DFT results

Q: What does r2SCAN-L give for HfPt2Se5Te (P3m1, No. 156)?
A: The electronic density of states near the Fermi level (within about 0.2 eV) is 0.111 states/eV per atom.

Q: What does LDA (VWN) give for L10 TiRh?
A: The electronic density of states near the Fermi level (within about 0.2 eV) is 1.259 states/eV per atom and the mean magnitude of the group velocity on the Fermi surface is 3.490 10⁵ m/s.

Q: What does r2SCAN meta-GGA give for GdCoPbSi2 (Aem2) (at 7.5 GPa)?
A: The electronic density of states near the Fermi level (within about 0.2 eV) is 0.362 states/eV per atom, the spin polarization near the Fermi level is -0.14 % and the maximum local spin moment is 6.787 μ_B.

Q: What does r2SCAN+rVV10 give for intermetallic Rh4NiCu5 (P3m1, No. 156)?
A: The electronic density of states near the Fermi level (within about 0.2 eV) is 0.827 states/eV per atom, the spin polarization near the Fermi level is -17.25 % and the maximum local spin moment is 0.827 μ_B.

Task: estimate the PBEsol+SOC result for the niobium cobalt silicide NbCo2Si (Fm-3m, No. 225).
Answer: electronic density of states near the Fermi level (within about 0.2 eV) 1.144 states/eV per atom, maximum local spin moment 0.805 μ_B and largest single-atom μ_orb (magnitude) 0.041 μ_B

Task: estimate the HSE06 hybrid DFT result for intermetallic ScCu5 (F-43m, No. 216).
Answer: electronic density of states near the Fermi level (within about 0.2 eV) 0.460 states/eV per atom

Task: estimate the rSCAN result for Y3GeC (Pm-3m, No. 221) (on the lattice of Y3SnC).
Answer: electronic density of states near the Fermi level (within about 0.2 eV) 0.450 states/eV per atom

Q: What does DFT-LDA give for intermetallic Ca2Pd3AgGa4 (P-4m2, No. 115)?
A: The electronic density of states near the Fermi level (within about 0.2 eV) is 0.520 states/eV per atom.